Calculated properties

Calculations on the reaction Ru(tmm)(CO)3 → Ru(tmm)(CO)2* + CO* (Ru(tmm)(CO)3 = tricarbonyl(trimethylenemethane)ruthenium) at a full inhibitor layer of pentanenitrile (bound by BuCN → C5H8N* + ½ H2; 2.8 per nm²) on bare TiN(100) slab (1.78 nm² surface unit cell, gas-phase pressure of 10 Pa) with transition-state theory on r2SCAN+rVV10 (remark: not checked against measurements; from a constrained structure, not a true saddle; with estimated vibrations) yield a log10 of the reverse rate constant in s⁻¹ (250 °C) of 3.9.